{"formula": "Cu3Ni4O12Y", "sg": "Im-3, no. 204", "xc": "r²SCAN+U", "unscreened plasma energy of free electrons [eV]": 2.56, "sunlight absorbed by an opaque piece [%]": 61, "daylight through a 10 nm film [%]": 56, "mean interband ε2 from 800 to 2500 nm": 14}
{"formula": "PdPt3Sn4Sr2", "sg": "P-4m2, no. 115", "xc": "r2SCAN", "unscreened plasma energy of free electrons [eV]": 4.57, "least unscreened plasma energy over polarisations [eV]": 3.07, "lowest plasmon [eV]": 12.10, "plasmonic quality −ε1/ε2 at 633 nm": 0.85, "sunlight absorbed by an opaque piece [%]": 35, "daylight through a 10 nm film [%]": 39}
{"formula": "AlHfIrPd", "sg": "F-43m, no. 216", "xc": "r2SCAN", "unscreened plasma energy of free electrons [eV]": 4.99, "lowest plasmon [eV]": 16.20, "sunlight absorbed by an opaque piece [%]": 45, "daylight through a 10 nm film [%]": 43, "mean interband ε2 from 800 to 2500 nm": 33}
{"formula": "LaMgP2Pd2", "sg": "P-3m1, no. 164", "xc": "r2SCAN", "unscreened plasma energy of free electrons [eV]": 3.83, "least unscreened plasma energy over polarisations [eV]": 2.27, "lowest plasmon [eV]": 15.35, "sunlight absorbed by an opaque piece [%]": 53, "daylight through a 10 nm film [%]": 45, "width of hyperbolic range [eV]": 0.00}
{"formula": "Cu3LaNi4O12", "sg": "Im-3, no. 204", "xc": "r²SCAN+U", "unscreened plasma energy of free electrons [eV]": 2.45, "sunlight absorbed by an opaque piece [%]": 62, "daylight through a 10 nm film [%]": 57, "mean interband ε2 from 800 to 2500 nm": 14}
{"formula": "ordered Ag3In0.25Al0.75", "sg": "P4/mmm, no. 123", "xc": "r2SCAN", "unscreened plasma energy of free electrons [eV]": 8.06, "least unscreened plasma energy over polarisations [eV]": 7.94, "plasmonic quality −ε1/ε2 at 633 nm": 1.5, "sunlight absorbed by an opaque piece [%]": 19, "daylight through a 10 nm film [%]": 36, "width of hyperbolic range [eV]": 0.00}
{"formula": "Rh4Zn2GaSn", "sg": "P4/mmm", "xc": "r2SCAN", "unscreened plasma energy of free electrons [eV]": 4.79, "least unscreened plasma energy over polarisations [eV]": 4.71, "lowest plasmon [eV]": 18.32, "sunlight absorbed by an opaque piece [%]": 47, "daylight through a 10 nm film [%]": 24, "width of hyperbolic range [eV]": 0.00}
{"formula": "Cu2Ga3Sr", "sg": "P6/mmm, no. 191", "xc": "r2SCAN", "unscreened plasma energy of free electrons [eV]": 6.13, "lowest plasmon [eV]": 13.35, "plasmonic quality −ε1/ε2 at 633 nm": 0.80, "sunlight absorbed by an opaque piece [%]": 33, "daylight through a 10 nm film [%]": 28, "width of hyperbolic range [eV]": 0.00}
{"formula": "BiMnPt5", "sg": "P4/mmm, no. 123", "xc": "r2SCAN", "unscreened plasma energy of free electrons [eV]": 4.64, "least unscreened plasma energy over polarisations [eV]": 4.58, "lowest plasmon [eV]": 20.37, "plasmonic quality −ε1/ε2 at 633 nm": 0.28, "sunlight absorbed by an opaque piece [%]": 33, "daylight through a 10 nm film [%]": 15}
{"formula": "AlFePt2", "sg": "P4/mmm, no. 123", "xc": "r2SCAN", "unscreened plasma energy of free electrons [eV]": 4.72, "least unscreened plasma energy over polarisations [eV]": 4.66, "lowest plasmon [eV]": 17.32, "plasmonic quality −ε1/ε2 at 633 nm": 0.22, "sunlight absorbed by an opaque piece [%]": 37, "daylight through a 10 nm film [%]": 20}
{"formula": "B4HfNb", "sg": "Immm, no. 71", "xc": "r2SCAN", "unscreened plasma energy of free electrons [eV]": 6.74, "least unscreened plasma energy over polarisations [eV]": 6.26, "lowest plasmon [eV]": 22.64, "plasmonic quality −ε1/ε2 at 633 nm": 0.46, "sunlight absorbed by an opaque piece [%]": 36, "daylight through a 10 nm film [%]": 32}
{"formula": "Pd4ZnZr5", "sg": "P4/mmm, no. 123", "xc": "r2SCAN", "unscreened plasma energy of free electrons [eV]": 4.62, "least unscreened plasma energy over polarisations [eV]": 3.57, "lowest plasmon [eV]": 11.96, "plasmonic quality −ε1/ε2 at 633 nm": 0.72, "sunlight absorbed by an opaque piece [%]": 36, "daylight through a 10 nm film [%]": 39}
{"formula": "Hf6CuIn2", "sg": "P-62m", "xc": "r2SCAN", "unscreened plasma energy of free electrons [eV]": 3.84, "least unscreened plasma energy over polarisations [eV]": 1.69, "lowest plasmon [eV]": 14.69, "sunlight absorbed by an opaque piece [%]": 45, "daylight through a 10 nm film [%]": 24, "width of hyperbolic range [eV]": 0.00}
{"formula": "Ba2CaGe4Zn3", "sg": "P-4m2, no. 115", "xc": "r2SCAN", "unscreened plasma energy of free electrons [eV]": 3.72, "least unscreened plasma energy over polarisations [eV]": 1.04, "lowest plasmon [eV]": 11.98, "sunlight absorbed by an opaque piece [%]": 47, "daylight through a 10 nm film [%]": 28, "width of hyperbolic range [eV]": 0.22}
{"formula": "GaIr2Ni", "sg": "P4/mmm, no. 123", "xc": "r2SCAN", "unscreened plasma energy of free electrons [eV]": 3.80, "least unscreened plasma energy over polarisations [eV]": 3.43, "lowest plasmon [eV]": 20.77, "sunlight absorbed by an opaque piece [%]": 40, "daylight through a 10 nm film [%]": 17, "width of hyperbolic range [eV]": 0.00}
{"formula": "TiNbSnN", "sg": "P-6m2", "xc": "r2SCAN", "unscreened plasma energy of free electrons [eV]": 5.15, "least unscreened plasma energy over polarisations [eV]": 3.50, "lowest plasmon [eV]": 16.26, "plasmonic quality −ε1/ε2 at 633 nm": 0.26, "sunlight absorbed by an opaque piece [%]": 39, "daylight through a 10 nm film [%]": 29}
{"formula": "Ag6Au6Ba", "sg": "Immm, no. 71", "xc": "r2SCAN", "unscreened plasma energy of free electrons [eV]": 5.15, "least unscreened plasma energy over polarisations [eV]": 4.90, "plasmonic quality −ε1/ε2 at 633 nm": 1.3, "sunlight absorbed by an opaque piece [%]": 28, "daylight through a 10 nm film [%]": 42, "width of hyperbolic range [eV]": 0.00}
{"formula": "AgLa3Zn3", "sg": "Imm2, no. 44", "xc": "r2SCAN", "unscreened plasma energy of free electrons [eV]": 3.07, "least unscreened plasma energy over polarisations [eV]": 2.44, "lowest plasmon [eV]": 11.69, "plasmonic quality −ε1/ε2 at 633 nm": 0.70, "sunlight absorbed by an opaque piece [%]": 33, "daylight through a 10 nm film [%]": 30}
{"formula": "Ga4La2PtZn3", "sg": "P-4m2, no. 115", "xc": "r2SCAN", "unscreened plasma energy of free electrons [eV]": 4.70, "least unscreened plasma energy over polarisations [eV]": 4.24, "lowest plasmon [eV]": 13.31, "plasmonic quality −ε1/ε2 at 633 nm": 0.26, "sunlight absorbed by an opaque piece [%]": 38, "daylight through a 10 nm film [%]": 23}
{"formula": "CuGa5Mg4", "sg": "I4, no. 79", "xc": "r2SCAN", "unscreened plasma energy of free electrons [eV]": 4.21, "least unscreened plasma energy over polarisations [eV]": 4.13, "lowest plasmon [eV]": 13.17, "plasmonic quality −ε1/ε2 at 633 nm": 0.19, "sunlight absorbed by an opaque piece [%]": 33, "daylight through a 10 nm film [%]": 11}
{"formula": "Ca12PdZn6", "sg": "Im-3, no. 204", "xc": "r2SCAN", "unscreened plasma energy of free electrons [eV]": 2.41, "lowest plasmon [eV]": 9.80, "plasmonic quality −ε1/ε2 at 633 nm": 1.3, "sunlight absorbed by an opaque piece [%]": 28, "daylight through a 10 nm film [%]": 48, "mean interband ε2 from 800 to 2500 nm": 38}
{"formula": "Nb3V2Rh", "sg": "Cmmm", "xc": "r2SCAN", "unscreened plasma energy of free electrons [eV]": 4.05, "least unscreened plasma energy over polarisations [eV]": 3.42, "lowest plasmon [eV]": 10.73, "plasmonic quality −ε1/ε2 at 633 nm": 0.25, "sunlight absorbed by an opaque piece [%]": 33, "daylight through a 10 nm film [%]": 16}
{"formula": "In2Al", "sg": "I4/mcm", "xc": "r2SCAN", "unscreened plasma energy of free electrons [eV]": 8.93, "least unscreened plasma energy over polarisations [eV]": 8.79, "lowest plasmon [eV]": 11.89, "plasmonic quality −ε1/ε2 at 633 nm": 2.2, "sunlight absorbed by an opaque piece [%]": 11, "daylight through a 10 nm film [%]": 12}
{"formula": "LaTiSi3", "sg": "P63/mmc", "xc": "r2SCAN", "unscreened plasma energy of free electrons [eV]": 2.98, "lowest plasmon [eV]": 15.52, "sunlight absorbed by an opaque piece [%]": 48, "daylight through a 10 nm film [%]": 24, "width of hyperbolic range [eV]": 0.00, "mean interband ε2 from 800 to 2500 nm": 28}